First-principles data

When a surface Ru atom (bonded to O and 9 Ru, and to C of the adsorbate; 1.1 Å below the adsorbate-free surface's top heavy atom; one of 2 alike) beside reacted RuCpEt(CO)2 (split into C7H5O2Ru (on Ru) and C2H5 (on Ru)) on Ru(0001) with a quarter monolayer of atomic oxygen adsorbed at hcp hollows in a (2×2) arrangement (coverage 0.99 per nm²) is calculated with r2SCAN on r2SCAN+rVV10 geometries (remark: other products may be lower), the Ru Bader charge (ground state) is 0.33 e, the q<sub>Bader</sub>(Ru) with the core hole (hole charge included) is -0.01 e and the range (max − min) of Ru 3d5/2 shifts over like atoms in the initial-state approximation is 0.12 eV.
When a surface Ru atom (bonded to 6 Al and 4 Ru, and to N of the adsorbate; 0.2 Å above the adsorbate-free surface's top heavy atom; one of 2 alike) beside intact adsorbed SiMe2(NMe2)2 on bare RuAl(110) (coverage 1.00 per nm²) is calculated with r2SCAN on r2SCAN+rVV10 geometries, the Ru Bader charge (ground state) is -1.51 e and the q<sub>Bader</sub>(Ru) with the core hole (hole charge included) is -1.36 e.